First-principles data

According to TASK on r2SCAN geometries, heavily zinc-doped InAlP$_{2}$ (P-4m2) with 12.5% indium-site substitution (1.4×10²¹ cm⁻³) (ordered alloy, periodic array of neutral dopants, at the undoped r2SCAN lattice, no spin-orbit coupling) (remark: the same calculation in HSE06 missed its lab check; the band edge that is followed isn't the host's outermost in this method) has a calculated change in the band gap on doping (between the host-like band edges) of -0.006 eV.
According to r²SCAN, La-substituted R3m InGaZnO$_{4}$ (In-site fraction 6.25%, dopant density 7.7×10²⁰ cm⁻³) (crystal with Ga and Zn in separate layers, periodic array of neutral dopants, at the undoped r2SCAN lattice, no spin-orbit coupling) (remark: the same calculation in HSE06 missed its lab check) has a calculated change in the band gap on doping (between the host-like band edges) of 0.087 eV.
According to r²SCAN, F-43m ZnTe containing 2.8×10²⁰ cm⁻³ of Br_Te defects (1.56% of Te sites) (periodic array of neutral dopants, at the undoped r2SCAN+rVV10 lattice, no spin-orbit coupling) (remark: the same calculation in HSE06 missed its lab check) has a calculated change in the band gap on doping (between the host-like band edges) of -0.109 eV.
According to TASK on r2SCAN+rVV10 geometries, 2H-phase WSe$_{2}$ (P63/mmc) with 2.08% F-for-Se substitution (dopant concentration 6.7×10²⁰ cm⁻³) (bulk layered crystal, periodic array of neutral dopants, at the undoped r2SCAN+rVV10 lattice, site symmetry m, no spin-orbit coupling) (remark: not checked against measurements; another form is close in energy, and other methods may prefer it; other states lie between the host-like edges) has a calculated change in the band gap on doping (between the host-like band edges) of 0.015 eV.
According to TASK on r2SCAN geometries, GaP (F-43m) with Se on 6.25% of the P sites (1.5×10²¹ cm⁻³) (periodic array of neutral dopants, at the undoped r2SCAN lattice, no spin-orbit coupling) (remark: the same calculation in HSE06 missed its lab check) has a calculated change in the band gap on doping (between the host-like band edges) of -0.032 eV.
At the TASK on r2SCAN geometries level, F-43m GaSb containing 5.5×10²⁰ cm⁻³ of Sc_Ga defects (3.12% of Ga sites) (periodic array of neutral dopants, at the undoped r2SCAN+rVV10 lattice, no spin-orbit coupling) (remark: the same calculation in HSE06 missed its lab check) shows a calculated change in the band gap on doping (between the host-like band edges) of 0.140 eV.
At the LAK on r2SCAN geometries level, cubic BN (F-43m) doped with O on 3.12% of the N sites (2.7×10²¹ cm⁻³) (periodic array of neutral dopants, at the undoped r2SCAN lattice, no spin-orbit coupling) (remark: the same calculation in HSE06 missed its lab check) shows a calculated change in the band gap on doping (between the host-like band edges) of -0.040 eV.
According to TASK on r2SCAN geometries, GaSb (F-43m) with Ge on 3.12% of the Ga sites (5.5×10²⁰ cm⁻³) (periodic array of neutral dopants, at the undoped r2SCAN+rVV10 lattice, no spin-orbit coupling) (remark: the same calculation in HSE06 missed its lab check) has a calculated change in the band gap on doping (between the host-like band edges) of -0.071 eV.